orthorhombic BaSrLa4O8 (Pmc21, No. 26) by r2SCAN meta-GGA → energy separation between the two highest valence bands 0.00 eV